DFT results

crystal & system & method & remark & result \\
\hline
amorphous multicomponent oxide with In, Ga and Zn cations in a mole ratio of 4:1:1 & O atom (bonded to 3 In and 1 Ga; 3.94 Å from the defect) at interstitial H (charge +1; as a hydroxyl; nearest metals In at 2.7 Å, In at 2.8 Å, In at 2.9 Å, In at 3.0 Å and In at 3.1 Å) & LAK on r²SCAN geometries & such values missed their lab check; a learned potential made the glass; includes a lasting rearrangement of the glass & quadrupole coupling C_Q of ¹⁷O 3.23 MHz \\
amorphous multicomponent oxide with In, Ga and Zn cations in a mole ratio of 2:1:1 & O atom (bonded to 3 In and 1 Zn at 2.01 to 2.21 Å), undefected host, quenched structure no. 7 & HSE06 on r²SCAN geometries & such values missed their lab check; a learned potential made the glass & quadrupole coupling C_Q of ¹⁷O -1.65 MHz \\
amorphous InGaZnO4 & O atom (bonded to 2 In and 2 Ga; to 1 In and 2 Ga without the defect; 3.78 Å from the defect) at an O vacancy (charge +2; the missing O was bonded to 1 In, 1 Ga and 1 Zn; nearest metals In at 2.2 Å, Ga at 2.4 Å, Zn at 2.7 Å, Zn at 2.8 Å and In at 3.2 Å) & LAK on r²SCAN geometries & such values missed their lab check; a learned potential made the glass & quadrupole coupling C_Q of ¹⁷O -2.48 MHz \\
amorphous In-Zn oxide (In:Zn = 1:1) & O atom (neighbours Zn at 1.97 Å (which has 3 O), In at 2.08 Å (5 O), In at 2.11 Å (5 O), Zn at 2.30 Å (5 O); 2.43 Å from the defect) at an O vacancy holding one H (charge +1; as H on metal; the missing O was bonded to 1 In and 3 Zn; nearest metals Zn at 1.9 Å, Zn at 2.0 Å, Zn at 2.1 Å, Zn at 2.7 Å and In at 3.0 Å) & r2SCAN & such values missed their lab check; a learned potential made the glass; includes a lasting rearrangement of the glass & quadrupole coupling C_Q of ¹⁷O 2.23 MHz; field-gradient asymmetry η 0.65 \\
amorphous multicomponent oxide with In, Ga and Zn cations in a mole ratio of 5:1:6 & O atom (bonded to 1 In, 1 Ga and 1 Zn at 1.91 to 2.08 Å), undefected host, quenched structure no. 2 & LAK on r²SCAN geometries & such values missed their lab check; a learned potential made the glass & quadrupole coupling C_Q of ¹⁷O -3.25 MHz \\
amorphous multicomponent oxide with In, Ga and Zn cations in a mole ratio of 10:1:1 & O atom (bonded to 4 In; 2.56 Å from the defect) at an O vacancy (charge +2; the missing O was bonded to 4 In; nearest metals In at 2.2 Å, In at 2.5 Å, In at 2.6 Å, In at 2.6 Å and In at 3.7 Å) & HSE06 on r²SCAN geometries & such values missed their lab check; a learned potential made the glass & quadrupole coupling C_Q of ¹⁷O -2.81 MHz \\
amorphous multicomponent oxide with In, Ga and Zn cations in a mole ratio of 3:1:2 & O atom (bonded to 3 In and 1 Zn at 2.10 to 2.38 Å), undefected host, quenched structure no. 4 & r²SCAN with semicore states & such values missed their lab check; a learned potential made the glass & quadrupole coupling C_Q of ¹⁷O 3.43 MHz \\
amorphous multicomponent oxide with In, Ga and Zn cations in a mole ratio of 1:4:1 & O atom (bonded to 3 Ga and 1 Zn; 3.11 Å from the defect) at an O vacancy holding one H (charge -1; as H on metal; the missing O was bonded to 1 In and 2 Ga; nearest metals Ga at 1.7 Å, In at 1.8 Å, Ga at 2.3 Å, Ga at 3.2 Å and Ga at 3.3 Å) & HSE06 on r²SCAN geometries & such values missed their lab check; a learned potential made the glass; metals trap two of the electrons, and in HSE06 such forms are almost never as stable as charge +1 & quadrupole coupling C_Q of ¹⁷O 2.58 MHz \\
amorphous multicomponent oxide with In, Ga and Zn cations in a mole ratio of 1:3:2 & O atom (bonded to 2 Ga and 1 Zn; 3.41 Å from the defect) at an O vacancy holding one H (charge -1; as H on metal; the missing O was bonded to 2 Ga and 1 Zn; nearest metals Zn at 1.2 Å, Ga at 1.8 Å, Ga at 2.2 Å, Zn at 3.1 Å and Zn at 3.6 Å) & HSE06 on r²SCAN geometries & such values missed their lab check; a learned potential made the glass; metals trap two of the electrons, and in HSE06 such forms are almost never as stable as charge +1; includes a lasting rearrangement of the glass & quadrupole coupling C_Q of ¹⁷O 5.06 MHz \\
amorphous multicomponent oxide with In, Ga and Zn cations in a mole ratio of 1:1:2 & O atom (bonded to 1 Ga and 2 Zn; 1.91 Å from the defect) at interstitial H (charge -1; as a hydroxyl; nearest metals Ga at 2.5 Å, In at 2.7 Å, Ga at 2.8 Å, In at 3.0 Å and Zn at 3.1 Å) & HSE06 on r²SCAN geometries & such values missed their lab check; a learned potential made the glass; the structure isn't a minimum in HSE06; metals trap two of the electrons, and in HSE06 such forms are almost never as stable as charge +1; includes a lasting rearrangement of the glass & quadrupole coupling C_Q of ¹⁷O 3.01 MHz \\
amorphous In-Zn oxide (In:Zn = 1:3) & O atom (bonded to 1 In and 3 Zn; to 1 In and 4 Zn without the defect; 3.76 Å from the defect) at interstitial H (charge -1; as a hydroxyl; nearest metals Zn at 2.3 Å, Zn at 2.4 Å, In at 2.7 Å, Zn at 2.7 Å and Zn at 2.8 Å) & r2SCAN & such values missed their lab check; a learned potential made the glass; it may ionize in a larger cell; metals trap two of the electrons, and in HSE06 such forms are almost never as stable as charge +1; the sign means little, as η is near 1 & quadrupole coupling C_Q of ¹⁷O -3.06 MHz; field-gradient asymmetry η 0.99 \\
amorphous multicomponent oxide with In, Ga and Zn cations in a mole ratio of 2:2:1 & O atom (bonded to 1 In and 2 Ga; 3.78 Å from the defect) at interstitial H (charge -1; as H on metal; nearest metals In at 2.0 Å, Ga at 2.1 Å, In at 2.2 Å, Ga at 2.6 Å and Ga at 3.0 Å) & HSE06 on r²SCAN geometries & such values missed their lab check; a learned potential made the glass; usually not the lowest form at this charge & quadrupole coupling C_Q of ¹⁷O 4.74 MHz \\
amorphous multicomponent oxide with In, Ga and Zn cations in a mole ratio of 1:2:1 & O atom (bonded to 1 In and 2 Ga; 2.71 Å from the defect) at an O vacancy holding one H (charge -1; as H on metal; the missing O was bonded to 3 In and 1 Ga; nearest metals Ga at 2.3 Å, In at 2.3 Å, In at 2.4 Å, In at 2.5 Å and Zn at 3.1 Å) & r2SCAN & such values missed their lab check; a learned potential made the glass; it may ionize in a larger cell; metals trap two of the electrons, and in HSE06 such forms are almost never as stable as charge +1; includes a lasting rearrangement of the glass & quadrupole coupling C_Q of ¹⁷O 5.84 MHz; field-gradient asymmetry η 0.13 \\
a-Ga-Zn-O (cation ratio Ga:Zn = 2:1) & O atom (bonded to 3 Ga; 3.29 Å from the defect) at an O vacancy (charge +2; the missing O was bonded to 3 Ga; nearest metals Ga at 2.0 Å, Ga at 2.2 Å, Ga at 2.4 Å, Zn at 3.1 Å and Ga at 3.1 Å) & LAK on r²SCAN geometries & such values missed their lab check; a learned potential made the glass & quadrupole coupling C_Q of ¹⁷O 5.88 MHz \\
amorphous In-Zn oxide (In:Zn = 1:2) & O atom (neighbours Zn at 2.03 Å (which has 5 O), In at 2.09 Å (3 O), In at 2.11 Å (5 O), Zn at 2.14 Å (4 O); 2.93 Å from the defect) at an O vacancy (charge 0; the missing O was bonded to 3 In and 1 Zn; nearest metals In at 1.2 Å, Zn at 2.1 Å, In at 2.3 Å, In at 3.1 Å and In at 3.2 Å) & r2SCAN & such values missed their lab check; a learned potential made the glass; the structure isn't a minimum in HSE06; the sign means little, as η is near 1 & quadrupole coupling C_Q of ¹⁷O 2.73 MHz; field-gradient asymmetry η 0.85 \\
amorphous Ga-Zn oxide (Ga:Zn = 1:2) & O atom (bonded to 1 Ga and 3 Zn; 3.79 Å from the defect) at interstitial H (charge -1; as H on metal; nearest metals Ga at 1.6 Å, Zn at 1.8 Å, Zn at 2.8 Å, Ga at 2.9 Å and Ga at 2.9 Å) & r2SCAN & such values missed their lab check; a learned potential made the glass; usually not the lowest form at this charge & quadrupole coupling C_Q of ¹⁷O -2.31 MHz; field-gradient asymmetry η 0.81 \\